Calculated properties

r2SCAN+rVV10 gives IrTe₂ (P1̄, #2) a bulk layer spacing d of 5.48 Å and a shortest interlayer contact distance d_min of 3.43 Å.
r2SCAN+rVV10 gives La6C2N (C2/m) a bulk layer spacing d of 6.79 Å and a shortest interlayer contact distance d_min of 4.14 Å.
r2SCAN+rVV10 gives STe₂Y (Cmcm, #63) a bulk layer spacing d of 12.16 Å and a shortest interlayer contact distance d_min of 4.26 Å.
r2SCAN+rVV10 gives SrAt3 (P21/m) a bulk layer spacing d of 10.95 Å and a shortest interlayer contact distance d_min of 4.40 Å.
r2SCAN+rVV10 gives C13H11NNiO6 (P-1) a bulk layer spacing d of 5.83 Å and a shortest interlayer contact distance d_min of 1.67 Å.
r2SCAN+rVV10 predicts that AuBa₆Rh (C2/m, #12) has a bulk layer spacing d of 6.80 Å and a shortest interlayer contact distance d_min of 4.64 Å.
r2SCAN+rVV10 predicts that Mo₆PdTe₆ (C2, #5) has a bulk layer spacing d of 8.04 Å and a shortest interlayer contact distance d_min of 3.87 Å.
r2SCAN+rVV10 gives PS₂ScSe₂ (P1̄, #2) a bulk layer spacing d of 6.68 Å and a shortest interlayer contact distance d_min of 3.58 Å.
r2SCAN+rVV10 gives Na2Sn2S3 (Cm) a bulk layer spacing d of 8.75 Å and a shortest interlayer contact distance d_min of 3.36 Å.
r2SCAN+rVV10 gives Bi₂Hf (Fmmm, #69) a bulk layer spacing d of 7.96 Å and a shortest interlayer contact distance d_min of 4.11 Å.
r2SCAN+rVV10 predicts that BrClN₂Ti₂ (Pmm2, #25) has a bulk layer spacing d of 8.07 Å and a shortest interlayer contact distance d_min of 3.75 Å.
r2SCAN+rVV10 gives Pt₂RhSe₆ (C2/m, #12) a bulk layer spacing d of 5.03 Å and a shortest interlayer contact distance d_min of 3.24 Å.
r2SCAN+rVV10 predicts that C₁₈H₁₀CuN₄O₄ (P1̄, #2) has a bulk layer spacing d of 13.23 Å and a shortest interlayer contact distance d_min of 2.04 Å.
r2SCAN+rVV10 predicts that LaSSe₂ (Cmcm, #63) has a bulk layer spacing d of 12.32 Å and a shortest interlayer contact distance d_min of 4.05 Å.
r2SCAN+rVV10 predicts that C₉H₁₁ClCu₂O₁₀ (Cmcm, #63) has a bulk layer spacing d of 3.59 Å and a shortest interlayer contact distance d_min of 1.81 Å.
r2SCAN+rVV10 gives ZnBrCl (Cmc21) a bulk layer spacing d of 7.12 Å and a shortest interlayer contact distance d_min of 3.67 Å.